Calculated properties

At the DFT-LDA level, rhombohedral Bi2MnTe4 (R-3m, no. 166) (+1.5% biaxial strain in the (0001) plane) shows a total magnetic moment per atom of 0.7 μB per atom.